First-principles data

| formula | space group | system | theory | remark | result | experiment |
|---|---|---|---|---|---|---|
| FePdSi2 | P21 | (001) surface, 18.7 Å film | optB86b-vdW | doubtful: it includes the strain energy of another functional's geometry | E_surf 1.9 J/m² | - |
| Co4HfZrGe4 | Cmmm | - | LAK | - | DOS within ~0.4 eV of EF 0.506 states/eV per atom | - |
| (001) NiPtV surface | C2/c | 8.5 Å film | DFT-PBEsol | - | work function Φ 5.1 eV | - |
| SnSi4C3Ge2 | R3m | (11-20) surface, 7.0 Å film | DFT-r2SCAN | - | work function Φ 4.7 eV | - |
| A15 niobium-germanium | Pm-3n | - | DFT-PBEsol | - | cell length a 5.106 Å | a = 5.166 Å (β-W) |
| Bi3S3SbTe3 | - | neutral point defect Vac_S (next to 5 Bi and 1 Sb) in a sheet, 20-atom cell | HSE06@PBE | - | computed width of the largest electronic gap close to EF 0.841 eV; computed ε(lowest unoccupied) − ε(highest occupied) 0.551 eV | - |
| (100) Co2NiSi6 surface | I4/mmm | 7.5 Å film | DFT-PBEsol | - | DOS within ~0.2 eV of EF 0.524 states/eV per atom | - |
| Lu6ZnSnC2 | P4/mmm | - | DFT-PBEsol | - | DOS within ~0.4 eV of EF 0.407 states/eV per atom | - |
| Na2S | Pnma | (010) surface, 8.6 Å film | DFT-HSE06 | - | computed band gap 2.8 eV | - |
| SnBiSbTe4 | R3m | - | LAK | - | computed minimum direct band gap 0.427 eV | - |
| Hf3Se5Te | R3 | nanosheet, 2 layers | PBE+D3(BJ) | doubtful | ionisation energy 5.1 eV | - |
| BST50 (BaSrTi2O6) | R3m | - | rigid-ion Morse (force field) | doubtful | volume 12 Å³ per atom | - |
| body-centered cubic molybdenum | - | - | optB88-vdW | - | bulk elastic modulus 262 GPa | bulk modulus 273 GPa (bcc) |
| (110) CoMn surface | Pm-3m | 9.9 Å film | DFT (LDA) | doubtful: it includes the strain energy of another functional's geometry | E_surf 2.9 J/m² | - |
| (001) MnP-type zirconium monotelluride surface | - | 14.0 Å film | DFT-PBE | - | average distance from each atom to its closest neighbor 2.887 Å; film thickness t from the outermost nuclear positions 13.40 Å; minimum interatomic distance 2.835 Å | - |
| Sr2HfRuO6 | I4/m | N substituting for O (4-fold site), 16.7% N | DFT-PBE | - | DOS within ~0.4 eV of EF 0.378 states/eV per atom; spin polarisation in the vicinity of the Fermi level 18.18 %; total spin magnetic moment of the cell 1.703 Bohr magnetons; maximum site-projected spin moment 0.920 Bohr magnetons | - |